First-principles data

r2SCAN predicts that Sn diffusion by exchange with a vacancy in cubic RuSi in Pm-3m, no. 221 (on Si's site, paired with a vacancy of Si) (remark: not checked against measurements; activation energies built on it missed their lab check) has an E_m (3D) of 2.71 eV and an energy of the highest solute–vacancy exchange transition state above the lowest-energy solute–vacancy pair of 2.71 eV.

PBEsol on r²SCAN geometries gives Pd migration by the interstitial mechanism in Ti2CN in I41/amd (an ordered alloy) (remark: not checked against measurements) a diffusion barrier along [100] of 2.26 eV, an E_m (3D) of 2.56 eV, a solution energy at the highest saddle point, relative to bulk Pd of 9.92 eV, an energy of the true interstitial relative to the lowest-energy configuration, in which it occupies a host site of 1.70 eV and an E_m for the direct interstitial mechanism, solute never residing on a host site of 0.55 eV.

RPBE on r²SCAN geometries gives diffusion of interstitial Sb in cubic HfC in Fm-3m, no. 225 (remark: not checked against measurements) an E_m (3D) of 4.45 eV, a solution energy at the highest saddle point, relative to bulk Sb of 13.81 eV, an energy of the true interstitial relative to the lowest-energy configuration, in which it occupies a host site of 3.02 eV and an E_m for the direct interstitial mechanism, solute never residing on a host site of 1.43 eV.

optB86b-vdW on r²SCAN geometries predicts that diffusion of interstitial Ge in hexagonal TaN in P-6m2, no. 187 (remark: not checked against measurements) has an in-plane migration barrier, (001) plane of 3.40 eV, an upper limit on the migration energy for diffusion in all three dimensions of 5.46 eV, a solution energy at the highest saddle point, relative to bulk Ge of 13.25 eV, an energy of the true interstitial relative to the lowest-energy configuration, in which it occupies a host site of 2.74 eV and an E_m for the direct interstitial mechanism, solute never residing on a host site of 1.53 eV.

optB86b-vdW on r²SCAN geometries gives diffusion of interstitial Sb in cubic NiSi2 in Fm-3m, no. 225 (remark: not checked against measurements) an E_m (3D) of 1.47 eV and a solution energy at the highest saddle point, relative to bulk Sb of 6.88 eV.